Computed values

Formula, System, Functional, Effective coordination number (ECN) of N, "d_mean(N), bond length [Å]"
zinc blende AlN with Sr on 4.17% of the cation sites and Zr on 4.17% of the cation sites, "stress-free, one quasi-random Al44Sr2Zr2N48 cell", r2SCAN+rVV10, 3.8, 1.905
layered hexagonal (held flat) AlN with Zn on 16.7% of the cation sites and Zr on 16.7% of the cation sites, "clamped to the wurtzite phase's (0001) plane at -3% biaxial strain, one quasi-random Al32Zn8Zr8N48 cell", r2SCAN+rVV10, 3.2, 1.837
rock salt AlN with Ga on 4.17% of the cation sites and Y on 4.17% of the cation sites, "stress-free, one quasi-random Al44Ga2Y2N48 cell", r2SCAN+rVV10, 5.9, 2.038
layered hexagonal (held flat) AlN with Ga on 12.5% of the cation sites and Lu on 12.5% of the cation sites, "stress-free, one quasi-random Al36Ga6Lu6N48 cell", r2SCAN+rVV10, 4.4, 1.980
"Mg/V co-substituted AlN in the layered hexagonal phase, kept flat, with cation-site fractions of 8.33% and 4.17%, respectively", "σ = 0, single SQS configuration, Al42Mg4V2N48", r2SCAN+rVV10, 4.6, 1.950
"Be+Ge co-substituted AlN in the zinc blende structure (cation site fractions: Be 4.17%, Ge 4.17%)", "σ = 0, single SQS configuration, Al44Be2Ge2N48", r2SCAN+rVV10, 4.0, 1.885
B1-phase AlN with Mg occupying 25% and V occupying 12.5% of cation sites, "σ = 0, single SQS configuration, Al30Mg12V6N48", r2SCAN+rVV10, 5.6, 2.037